Calculated properties

- K2MnI5 (I4mm), (100)-oriented surface, 4.2-Å-thick slab: PBEsol ionization potential (IP) 5.5 eV
- In4AlP2Sb3 (Imm2), (010)-oriented surface, 4.4-Å-thick slab: r²SCAN ionization potential (IP) 4.7 eV
- K2HgCl4 (C2/m), (001)-oriented surface, 13.8-Å-thick slab: r²SCAN ionization potential (IP) 6.1 eV
- CdInSbSe, (11-20)-oriented film, ~9 Å thick, indexed on the ordered crystal's axes: mTASK ionization potential (IP) 5.2 eV
- TaMo3ReS10, 2D sheet: PBEsol ionization potential (IP) 5.3 eV
- PbTe2 (Pnnm), (001)-oriented surface, 9.5-Å-thick slab: PBEsol ionization potential (IP) 4.4 eV
- Ga2Al3As3Sb2 (Imm2), (100)-oriented surface, 8.3-Å-thick slab: HSE06 ionization potential (IP) 5.2 eV
- YAl3O6 (C2/c), (001)-oriented surface, 10.2-Å-thick slab: HSE12s ionization potential (IP) 7.5 eV
- CsSnF2Br (Cm), (010) surface, 7.1 Å film: r²SCAN ionization potential (IP) 5.9 eV
- LaInO3 (P21/m), (010) surface, 4.1 Å film: HSE06 ionization potential (IP) 6.3 eV
- ordered CdS0.5Se0.5 (I-42d), (110)-oriented surface, 8.4-Å-thick slab: r2SCAN+D4 ionization potential (IP) 6.1 eV
- Sb3AsS6, 2D sheet: r²SCAN (remark: doubtful) ionization potential (IP) 5.5 eV
- ordered InAs0.4Sb0.6 (Imm2), (100)-oriented surface, 9.0-Å-thick slab: PBEsol+D3 ionization potential (IP) 4.7 eV
- germanium carbide (P2/m), 2D sheet, 3 ML: HSE06+D3(BJ) ionization potential (IP) 4.7 eV
- HgZn3S4 (P3m1), (11-20) surface, 3.9 Å film: r²SCAN ionization potential (IP) 6.3 eV
- HgAsP (R3m), (11-20) surface, 5.1 Å film: HSE06 ionization potential (IP) 4.7 eV
- GeSi5 (P2_1/m), (010)-oriented surface, 3.9-Å-thick slab passivated with hydrogen: HSE06 ionization potential (IP) 5.5 eV
- InAl4As2Sb3 (Cm), (010)-oriented surface, 4.3-Å-thick slab: LDA ionization potential (IP) 5.4 eV
- In2Te3 (R-3c), (10-11) surface, 6.1 Å film: rMS-RPBEl ionization potential (IP) 5.2 eV
- ordered Sn0.5Ge0.5 (P6_3/mmc), (0001)-oriented surface, 7.1-Å-thick slab passivated with hydrogen: HSE06 ionization potential (IP) 4.9 eV
- magnesium selenite (Pnma), (100)-oriented surface, 8.8-Å-thick slab: HSE06 ionization potential (IP) 7.5 eV
- CaAl2Se4, (100)-oriented film, ~7 Å thick, indexed on the ordered crystal's axes: HSE06 ionization potential (IP) 6.9 eV
- 1T-HfS2 (P-3m1), sheet, 2 layers: MS2 ionization potential (IP) 6.7 eV
- ordered Sn0.5Ge0.5O2 (C2/m), (001)-oriented surface, 22.3-Å-thick slab: r²SCAN ionization potential (IP) 8.6 eV